Calculated properties

DFT-PBEsol predicts that CuSbTe2 in #38 has a density of states within about 0.2 eV of the Fermi level of 0.419 states/eV per atom and a mean Fermi velocity of 7.319 10⁵ m/s. DFT (LDA) predicts that Ti2NbSb (titanium niobium antimonide) in #123 has a density of states within about 0.2 eV of the Fermi level of 0.821 states/eV per atom and a mean Fermi velocity of 3.034 10⁵ m/s. HLE17 gives Re2MoTe6 (rhenium molybdenum telluride) in #12 (pressurized to 8 GPa) a density of states within about 0.2 eV of the Fermi level of 0.539 states/eV per atom. LAK gives Lu3InC (lutetium indium carbide) in #221 (biaxial ε_∥ = +1.6%, (110) plane) a density of states within about 0.2 eV of the Fermi level of 0.098 states/eV per atom. DFT (r2SCAN) predicts that ZrCo5Al2 intermetallic in #166 (at the lattice parameters of VCo5Al2) (remark: doubtful) has a density of states within about 0.2 eV of the Fermi level of 0.487 states/eV per atom, a spin polarisation near the Fermi level of -24.17 % and a largest spin moment on one atom of 2.124 μB. HSE12 gives NiAs-type NbS (under uniaxial strain of -3% in the [1-100] direction) a density of states within about 0.2 eV of the Fermi level of 0.491 states/eV per atom, a mean Fermi velocity of 7.313 10⁵ m/s, an energy relative to the unstrained cell of 8.581 meV/atom and a uniaxial stress, positive in tension of -6.153 GPa. DFT (r2SCAN) gives CaIrGaSn intermetallic in #36 (pressurized to 0.5 GPa) a density of states within about 0.2 eV of the Fermi level of 0.448 states/eV per atom. hybrid DFT (HSE06) gives Sc5FeAg4 intermetallic in #123 a density of states within about 0.2 eV of the Fermi level of 0.527 states/eV per atom. r2SCAN+SOC gives Sc3Pd2Al3Ga intermetallic in #174 a density of states within about 0.2 eV of the Fermi level of 0.546 states/eV per atom. vdW-DF-cx predicts that W3Pt intermetallic in #223 (+2% (001) biaxial strain, out-of-plane dimension fixed) has a density of states within about 0.2 eV of the Fermi level of 0.962 states/eV per atom. WC predicts that CaCu3O4 (calcium copper oxide) in #65 (under uniaxial strain of -1.5% in the [010] direction) has a density of states within about 0.2 eV of the Fermi level of 0.376 states/eV per atom and a largest spin moment on one atom of 0.000 μB. rSCAN gives Pt5SnSb (platinum tin antimonide) in #123 (pressurized to 3 GPa) a density of states within about 0.2 eV of the Fermi level of 0.396 states/eV per atom. r2SCAN+SOC gives Si2Ge3C in #156 a density of states within about 0.2 eV of the Fermi level of 0.097 states/eV per atom. r2SCAN+SOC predicts that La4Zn2Al intermetallic in #166 has a density of states within about 0.2 eV of the Fermi level of 0.975 states/eV per atom. DFT-PBEsol gives Ni3Al5 in C2/m a density of states within about 0.2 eV of the Fermi level of 0.327 states/eV per atom. HSEsol gives Mo4AlGeC2 in P-6m2 (-2.4% biaxial strain in the (10-10) plane) a density of states within about 0.2 eV of the Fermi level of 0.410 states/eV per atom, an energy relative to the unstrained cell of 21.16 meV/atom and a mean in-plane stress, positive in tension of -11.30 GPa.